Simulation summary

GaAu3Mn (P2_1/m); r2SCAN+rVV10; magnetic moment per atom: 0.87 Bohr magnetons per atom
SnNbZr2S8 (P2/m); PBEsol+DMFT; maximum long-time d-shell magnetic moment in the paramagnetic phase: 0.219 Bohr magnetons; maximum instantaneous local moment of a d shell: 1.669 Bohr magnetons; mass enhancement m*/m: 1.101
TaBaAs2 (P6_3/mmc); vdW-DF2; heat of formation: -0.61 eV per atom
Ni2FeV (P4/mmm), (001) plane strained biaxially by +1%; BEEF-vdW (remark: doubtful); DOS within ~0.2 eV of EF: 0.852 states/eV per atom; mean carrier speed at the Fermi energy: 2.001 10⁵ m/s; spin polarization around the Fermi energy: -93.14 %; highest spin magnetic moment among all atomic sites: 2.001 Bohr magnetons; strain energy: 1.744 meV per atom; average in-plane stress (tensile positive): 2.313 GPa